Simulation summary

β-Si$_3$N$_4$ (P6$_3$/m), point defect $\mathrm{Nb_{Si}}$, most stable configuration of each charge state by DFT-HSE06 (remark: the supercell may bias an open shell's anisotropy; not checked against measurements) -> lowest diagonal component of the elastic dipole tensor in its principal axes, for charge state -1 and a Fermi level at the valence band edge (positive if it swells the crystal) 9.8 eV, middle eigenvalue of the elastic dipole tensor, charge state -1, E$_F$ at the valence band maximum (positive for lattice expansion) 23.3 eV, largest principal value of the elastic dipole tensor in charge state -1 with the Fermi level at the VBM (positive for lattice expansion) 24.2 eV
3C-SiC (F-43m), O on C's site next to a vacancy of C, in the lowest form on its migration path by DFT-HSE06 (remark: a rival form or path lies close; not checked against measurements) -> lowest diagonal component of the elastic dipole tensor in its principal axes, for charge state +2 and a Fermi level at the valence band edge (positive if it swells the crystal) -21.1 eV, middle eigenvalue of the elastic dipole tensor, charge state +2, E$_F$ at the valence band maximum (positive for lattice expansion) -8.0 eV, largest principal value of the elastic dipole tensor in charge state +2 with the Fermi level at the VBM (positive for lattice expansion) 20.4 eV
wurtzite ZnO, point defect $\mathrm{Y_{Zn}}$, most stable configuration of each charge state by DFT-r2SCAN (remark: not checked against measurements) -> lowest diagonal component of the elastic dipole tensor in its principal axes, for charge state +1 and a Fermi level at the valence band edge (positive if it swells the crystal) 8.1 eV, middle eigenvalue of the elastic dipole tensor, charge state +1, E$_F$ at the valence band maximum (positive for lattice expansion) 12.5 eV, largest principal value of the elastic dipole tensor in charge state +1 with the Fermi level at the VBM (positive for lattice expansion) 12.5 eV
3C-GaP, point defect $\mathrm{N_{i}}$, in the lowest-energy configuration along its migration path by DFT-PBEsol (remark: not checked against measurements) -> lowest eigenvalue of the elastic dipole tensor in charge state 0 (positive for lattice expansion) -1.8 eV, median of the three elastic dipole tensor eigenvalues for the defect with charge 0 (positive when the crystal tends to expand) 6.2 eV, highest principal component of the elastic dipole tensor, P$_{max}$ (charge state 0, positive for expansion of the host) 12.3 eV
InGaZnO$_4$ (P2/m), ($\mathrm{V_{O}}$–$\mathrm{V_{Zn}}$) defect complex, ordered cations, ground-state configuration in each charge state by HSEsol (remark: the supercell may bias an open shell's anisotropy; not checked against measurements) -> lowest diagonal component of the elastic dipole tensor in its principal axes, for charge state +1 and a Fermi level at the valence band edge (positive if it swells the crystal) -2.2 eV, middle eigenvalue of the elastic dipole tensor, charge state +1, E$_F$ at the valence band maximum (positive for lattice expansion) 1.5 eV, largest principal value of the elastic dipole tensor in charge state +1 with the Fermi level at the VBM (positive for lattice expansion) 6.8 eV
baddeleyite-type HfO$_2$, point defect $\mathrm{C_{i}}$, most stable configuration of each charge state by DFT-HSE06 (remark: not checked against measurements) -> lowest diagonal component of the elastic dipole tensor in its principal axes, for charge state +2 and a Fermi level at the valence band edge (positive if it swells the crystal) 4.6 eV, middle eigenvalue of the elastic dipole tensor, charge state +2, E$_F$ at the valence band maximum (positive for lattice expansion) 8.9 eV, largest principal value of the elastic dipole tensor in charge state +2 with the Fermi level at the VBM (positive for lattice expansion) 13.4 eV
c-In$_2$O$_3$, point defect $\mathrm{Os_{In}}$, most stable configuration of each charge state by DFT-r2SCAN (remark: the supercell may bias an open shell's anisotropy; not checked against measurements) -> lowest diagonal component of the elastic dipole tensor in its principal axes, for charge state +3 and a Fermi level at the valence band edge (positive if it swells the crystal) 0.0 eV, middle eigenvalue of the elastic dipole tensor, charge state +3, E$_F$ at the valence band maximum (positive for lattice expansion) 0.5 eV, largest principal value of the elastic dipole tensor in charge state +3 with the Fermi level at the VBM (positive for lattice expansion) 1.9 eV
B20 CoSi (P213), Mg on Co's site by RPBE (remark: not checked against measurements) -> lowest eigenvalue of the elastic dipole tensor (positive for lattice expansion) 10.3 eV, second-largest principal component of the elastic dipole tensor (positive if the defect expands the lattice) 10.3 eV, maximum eigenvalue of the elastic dipole tensor P$_{ij}$ (positive = expansive) 14.5 eV